{"compound": "HgCdTe2(100) [zincblende (110)]/calcium fluoride (110) junction", "method": "r2SCAN+rVV10 with HSE06 band edges", "ΔE_v (film relative to the substrate) [eV]": 4.97, "ΔE_c (film relative to the substrate) [eV]": -4.09}
{"compound": "Fm-3m Li2O(111) on I4/mmm Bi2O2Se(112)", "method": "r2SCAN+rVV10 with HSE06 band edges", "ΔE_v (film relative to the substrate) [eV]": -0.866, "ΔE_c (film relative to the substrate) [eV]": 4.85}
{"compound": "trigonal lanthanum oxide (01-11)/SrZn2P2(0001) junction, coincidence cell 2", "method": "r2SCAN+rVV10 with HSE06 band edges", "ΔE_v (film relative to the substrate) [eV]": -3.13, "ΔE_c (film relative to the substrate) [eV]": 0.698}
{"compound": "rubidium hydride (100)/strontium sulfide (100) junction", "method": "r2SCAN+rVV10 with HSE06 band edges", "ΔE_v (film relative to the substrate) [eV]": -0.726, "ΔE_c (film relative to the substrate) [eV]": -0.241}
{"compound": "strontium dialuminate (100)/titanium dioxide (101) (P42/mnm) junction", "method": "r2SCAN+rVV10 with HSE06 band edges", "ΔE_v (film relative to the substrate) [eV]": -0.595, "ΔE_c (film relative to the substrate) [eV]": 1.62}
{"compound": "Si3Ge(112) [diamond structure (110)]/barium peroxide (001) junction, coincidence cell 2", "method": "r2SCAN+rVV10 with HSE06 band edges", "ΔE_v (film relative to the substrate) [eV]": 1.29, "ΔE_c (film relative to the substrate) [eV]": -1.74}
{"compound": "hafnium triselenide (001)/copper aluminum disulfide (110) junction", "method": "r2SCAN+rVV10 with HSE06 band edges", "ΔE_v (film relative to the substrate) [eV]": 0.584, "ΔE_c (film relative to the substrate) [eV]": -1.72}
{"compound": "palladium tetrafluoride (110)/molybdenum diselenide (0001) junction", "method": "r2SCAN+rVV10 with HSE06 band edges", "ΔE_v (film relative to the substrate) [eV]": -1.87, "ΔE_c (film relative to the substrate) [eV]": -0.312}
{"compound": "thulium oxysulfide (0001)/copper gallium sulfide (101) junction", "method": "r2SCAN+rVV10 with HSE06 band edges", "remark": "4f levels left out", "ΔE_v (film relative to the substrate) [eV]": -0.876, "ΔE_c (film relative to the substrate) [eV]": 1.07}
{"compound": "SrGeTeO6(0001)/barium aluminate (0001) junction", "method": "r2SCAN+rVV10 with HSE06 band edges", "ΔE_v (film relative to the substrate) [eV]": -1.99, "ΔE_c (film relative to the substrate) [eV]": -2.38}
{"compound": "praseodymium aluminate (11-20)/RbHoO2(10-14) junction", "method": "r2SCAN+rVV10 with HSE06 band edges", "remark": "4f levels left out", "ΔE_v (film relative to the substrate) [eV]": -0.863, "ΔE_c (film relative to the substrate) [eV]": -0.483}
{"compound": "RbDyO2(0001)/molybdenum diselenide (0001) junction", "method": "r2SCAN+rVV10 with HSE06 band edges", "remark": "4f levels left out", "ΔE_v (film relative to the substrate) [eV]": 0.502, "ΔE_c (film relative to the substrate) [eV]": 4.14}